When the reaction O-H* + (O)2Zr(NEtMe)2* → (O)3Zr(NEtMe)* + HNEtMe (later ligand exchange; following O-H* + Zr(NEtMe)4 → O-Zr(NEtMe)3* + HNEtMe and then O-H* + O-Zr(NEtMe)3* → (O)2Zr(NEtMe)2* + HNEtMe; the grafted Zr is bonded to two O of the surface) on OH-functionalized amorphous SiO₂ (4.1 groups/nm²) (periodic cell with a 1.45 nm² cross section) is calculated with HSE06-D3(BJ)//r²SCAN+rVV10 (remark: may be largely strain; one patch of a glass that a learned potential made), the computed E_gap (thin slab, incl. surface states, after reaction, any gas product removed) is 5.00 eV, the energy of the slab's highest occupied state with respect to vacuum after reaction and desorption of any gaseous byproduct is -6.51 eV and the vacuum-aligned lowest empty level of the slab after reaction and purge of any gaseous product is -1.51 eV.
We ran HSE06-D3(BJ)//r²SCAN+rVV10 on the etch step (*Ge)2(*GeH)Ge• + SF4(g) → (*Ge)2(*GeH)GeF + SF3(g) (the dangling bond taking F from SF4) on (100) germanium with a 2×1 dimer reconstruction and every dimer atom singly H-terminated (periodic slab with a lateral area of 1.28 nm²) (remark: its k-points omit Γ, so the gap may be too wide) and found that its computed thin-slab bandgap (before the etch step, surface states included) is 1.09 eV, its pre-reaction highest occupied energy level of the slab with respect to vacuum is -5.11 eV, its lowest unoccupied level of the slab relative to the vacuum level before reaction is -4.02 eV and its computed gap between the highest occupied and lowest unoccupied levels of the thin slab at the TS, including surface states is 1.09 eV.